First-principles data

crystal  functional  remark  activation barrier from the adsorbed reactant [eV]  energy of the transition state relative to the gas-phase reactant [eV]
CH3NH2* → CH3NH* + H* on the Si/Ti-terminated C54-TiSi2(131) surface (lattice parameters a < b < c)  r2SCAN+rVV10//rev-vdW-DF2  the same calculation in rev-vdW-DF2 missed its lab check  1.08  -0.67